Crystal & Symmetry & System & Functional & Nearest-neighbour Fe–Se distance, charge state 0 [Å] & Fe displacement from the ideal lattice site, charge state 0 [Å] & Nearest-neighbour Fe–Se distance, charge state -1 [Å] & Fe displacement from the ideal lattice site, charge state -1 [Å] \\
\hline
rhombohedral Bi2Se3 & R-3m, No. 166 & Fe on the Bi site & hybrid DFT (HSE06) & 2.54 & 0.18 & 2.64 & 0.16 \\